SbTeSe (space group #12), point defect Pb_Sb, 1 in 12
functional: DFT (r2SCAN)
substitution energy E_sub: -0.03 eV

ordered VCl1.5Br1.5 (space group #189), point defect Cd_V, 1 in 6
functional: BEEF-vdW
remark: doubtful: it includes the strain energy of another functional's geometry
substitution energy E_sub: 1.43 eV

Ag2HgSiS2Se2 (space group #42), point defect Te_S, 1 in 8
functional: DFT-PBEsol
substitution energy E_sub: 0.66 eV

stannite copper zinc germanium sulfide, point defect Bi_Ge, 1 in 4
functional: hybrid DFT (HSE06)
remark: doubtful: it includes the strain energy of another functional's geometry
substitution energy E_sub: 1.97 eV

CuO (space group P42/mmc), Si substituting for O, 1 in 16
functional: DFT-PBEsol
substitution energy E_sub: 2.59 eV

SiO2 (silica) (space group #182), point defect Au_Si, 1 in 12
functional: DFT-PBEsol
substitution energy E_sub: 12.77 eV

Ca3Zn2As4 (space group #12), point defect Mg_Zn, 1 in 8
functional: PET-OMat-S (machine-learned potential)
substitution energy E_sub: -0.44 eV

La2Pd3CuAl4 (space group #115), point defect Ni_Pd (4-fold site), 1 in 12
functional: DFT-PBEsol
substitution energy E_sub: 0.84 eV

HfTi6SiC4 (space group #187), point defect Zr_Ti (site 2 of 3), 1 in 24
functional: DFT-PBEsol
substitution energy E_sub: 0.25 eV

ordered Sn0.4Ge0.2Si0.4 (space group #1), point defect Sb_Sn (site 2 of 4), 1 in 12
functional: hybrid DFT (HSE06)
remark: doubtful: it includes the strain energy of another functional's geometry
substitution energy E_sub: 0.73 eV

beta-Ti3Au (space group #223), point defect Ni_Ti, 1 in 24
functional: hybrid DFT (HSE06)
remark: doubtful: it includes the strain energy of another functional's geometry
substitution energy E_sub: 0.41 eV

Nb4Rh5As5 (space group #82), point defect S_As (8-fold site), 1 in 15
functional: rev-vdW-DF2
remark: doubtful: it includes the strain energy of another functional's geometry
substitution energy E_sub: 0.18 eV

Ga3Al4N7 (space group #8), point defect Si_Ga (site 3 of 3), 1 in 6
functional: r²SCAN+rVV10
substitution energy E_sub: 0.61 eV

Heusler TiCo2Al (space group Fm-3m), Si substituting for Al, 1 in 8
functional: DFT-PBEsol
substitution energy E_sub: -0.44 eV

TiSn4S5Se5 (space group #156), point defect P_Se (site 3 of 5), 1 in 15
functional: vdW-DF3-opt2
remark: doubtful: it includes the strain energy of another functional's geometry
substitution energy E_sub: 1.64 eV

hexagonal WSi2 (space group P6222), Te substituting for W, 1 in 9
functional: DFT-PBEsol
substitution energy E_sub: 6.31 eV